Crystal & Symmetry & System & Method & Result \\
\hline
W2ReS5Se & Cm & sheet, 1 layer & r2SCAN+D3(BJ) & mean nearest-neighbour (NN) spacing 2.397 angstrom; separation of the outermost nuclei along the surface normal 3.228 angstrom; lattice parameter a 3.180 angstrom; cell parameter along the b axis 16.85 angstrom \\
NiI$_3$ & R$\bar{3}$ & 2D slab, 2 monolayers & r2SCAN+D3(BJ) & mean nearest-neighbour (NN) spacing 2.643 angstrom; separation of the outermost nuclei along the surface normal 9.688 angstrom; average layer spacing d$_{avg}$ 6.596 angstrom \\
TiV$_2$Si$_6$(001) surface & C222 & thickness t = 12.8 Å & DFT (r2SCAN) & mean nearest-neighbour (NN) spacing 2.483 angstrom; slab thickness d between the centres of the outermost atoms 10.81 angstrom; minimum atomic pair distance r$_{min}$ 2.427 angstrom \\
Y$_3$N$_2$(11$\bar{2}$0) surface & R$\bar{3}$m & thickness t = 6.9 Å & DFT (r2SCAN) & mean nearest-neighbour (NN) spacing 2.234 angstrom; slab thickness d between the centres of the outermost atoms 5.368 angstrom; minimum atomic pair distance r$_{min}$ 2.161 angstrom \\
ordered Cd$_{0.8}$Zn$_{0.2}$Te(100) surface & I$\bar{4}$ & thickness t = 15.2 Å & hybrid DFT (HSE06) & mean nearest-neighbour (NN) spacing 2.712 angstrom; slab thickness d between the centres of the outermost atoms 14.80 angstrom; minimum atomic pair distance r$_{min}$ 2.564 angstrom \\
MnFeAl & P4/nmm & (100) surface, 11.2 Å film & DFT-PBEsol & mean nearest-neighbour (NN) spacing 2.386 angstrom; slab thickness d between the centres of the outermost atoms 9.933 angstrom; minimum atomic pair distance r$_{min}$ 2.320 angstrom \\
TiAuAl & F-43m & (110) surface, 12.8 Å film & DFT (r2SCAN) & mean nearest-neighbour (NN) spacing 2.584 angstrom; slab thickness d between the centres of the outermost atoms 10.70 angstrom; minimum atomic pair distance r$_{min}$ 2.526 angstrom \\
PuRh3 & Pm-3m & (111) surface, 6.8 Å film & DFT (r2SCAN) & mean nearest-neighbour (NN) spacing 2.719 angstrom; slab thickness d between the centres of the outermost atoms 4.968 angstrom; minimum atomic pair distance r$_{min}$ 2.690 angstrom \\
Tl$_2$TeCl$_2$Br$_4$(110) surface & C2/m & thickness t = 11.9 Å & hybrid DFT (HSE06) & mean nearest-neighbour (NN) spacing 2.772 angstrom; slab thickness d between the centres of the outermost atoms 9.514 angstrom; minimum atomic pair distance r$_{min}$ 2.503 angstrom \\
CaY$_2$Ru & - & (110) surface slab, ≈10-Å-thick layer with the outermost Ca substituted by Sr, indices in the ordered crystal's lattice basis & DFT-PBEsol & mean nearest-neighbour (NN) spacing 3.014 angstrom; separation of the outermost nuclei along the surface normal 8.666 angstrom; nearest-neighbor distance between a substituted site and the rest of the film 3.785 angstrom \\
Ti$_2$Au$_2$C(11$\bar{2}$0) surface & R$\bar{3}$m & thickness t = 10.6 Å & DFT (r2SCAN) & mean nearest-neighbour (NN) spacing 2.329 angstrom; slab thickness d between the centres of the outermost atoms 9.142 angstrom; minimum atomic pair distance r$_{min}$ 1.967 angstrom \\
ZrTi$_2$Pt$_3$Si$_3$(11$\bar{2}$0) surface & P3m1 & thickness t = 6.3 Å & DFT (r2SCAN) & mean nearest-neighbour (NN) spacing 2.481 angstrom; slab thickness d between the centres of the outermost atoms 4.551 angstrom; minimum atomic pair distance r$_{min}$ 2.399 angstrom \\
BaMg2Au & - & (001) film, about 13 Å thick (on the ordered crystal's own axes), with Li for the outermost Mg & DFT-PBEsol & mean nearest-neighbour (NN) spacing 2.908 angstrom; separation of the outermost nuclei along the surface normal 11.31 angstrom; nearest-neighbor distance between a substituted site and the rest of the film 2.766 angstrom \\
fcc Co(111) surface & - & thickness t = 6.0 Å & DFT-PBEsol & mean nearest-neighbour (NN) spacing 2.423 angstrom; slab thickness d between the centres of the outermost atoms 3.936 angstrom; minimum atomic pair distance r$_{min}$ 2.423 angstrom \\
Pb$_2$CdS$_3$(100) surface & Immm & thickness t = 8.0 Å & DFT (r2SCAN) & mean nearest-neighbour (NN) spacing 2.584 angstrom; slab thickness d between the centres of the outermost atoms 6.824 angstrom; minimum atomic pair distance r$_{min}$ 2.444 angstrom \\
Mg$_4$Pd$_2$GaAl(11$\bar{2}$0) surface & P$\bar{6}$m2 & thickness t = 8.8 Å & DFT (r2SCAN) & mean nearest-neighbour (NN) spacing 2.646 angstrom; slab thickness d between the centres of the outermost atoms 6.944 angstrom; minimum atomic pair distance r$_{min}$ 2.414 angstrom \\
ScRhAs(10$\bar{1}$0) surface & P$\bar{6}$2m & thickness t = 5.7 Å & DFT (r2SCAN) & mean nearest-neighbour (NN) spacing 2.593 angstrom; slab thickness d between the centres of the outermost atoms 4.425 angstrom; minimum atomic pair distance r$_{min}$ 2.485 angstrom \\
Sr2RhGa6 & - & (10-10) film, about 10 Å thick (on the ordered crystal's own axes), with In for the outermost Ga & DFT-PBEsol & mean nearest-neighbour (NN) spacing 2.702 angstrom; separation of the outermost nuclei along the surface normal 9.206 angstrom; nearest-neighbor distance between a substituted site and the rest of the film 2.728 angstrom \\
PdAgZn$_2$(110) surface & Fm$\bar{3}$m & thickness t = 10.8 Å & DFT (r2SCAN) & mean nearest-neighbour (NN) spacing 2.614 angstrom; slab thickness d between the centres of the outermost atoms 8.823 angstrom; minimum atomic pair distance r$_{min}$ 2.544 angstrom \\
Cu$_2$HfS$_3$(110) surface & C2/m & thickness t = 7.2 Å & DFT (r2SCAN) & mean nearest-neighbour (NN) spacing 2.266 angstrom; slab thickness d between the centres of the outermost atoms 7.276 angstrom; minimum atomic pair distance r$_{min}$ 2.204 angstrom \\
Mg$_2$SeI$_2$ & R$\bar{3}$m & 2D slab, 3 monolayers & HSE06+D3 & mean nearest-neighbour (NN) spacing 2.816 angstrom; separation of the outermost nuclei along the surface normal 27.06 angstrom; average layer spacing d$_{avg}$ 10.28 angstrom \\
BaSrPtZn(11$\bar{2}$0) surface & R3m & thickness t = 4.4 Å & DFT (r2SCAN) & mean nearest-neighbour (NN) spacing 2.741 angstrom; slab thickness d between the centres of the outermost atoms 3.081 angstrom; minimum atomic pair distance r$_{min}$ 2.476 angstrom \\
BeCN$_2$(110) surface & I$\bar{4}$2d & thickness t = 13.6 Å & hybrid DFT (HSE06) & mean nearest-neighbour (NN) spacing 1.330 angstrom; slab thickness d between the centres of the outermost atoms 12.08 angstrom; minimum atomic pair distance r$_{min}$ 1.175 angstrom \\
YPt$_2$Al(10$\bar{1}$0) surface & P6$_3$/mmc & thickness t = 3.7 Å & DFT (r2SCAN) & mean nearest-neighbour (NN) spacing 2.586 angstrom; slab thickness d between the centres of the outermost atoms 2.535 angstrom; minimum atomic pair distance r$_{min}$ 2.568 angstrom \\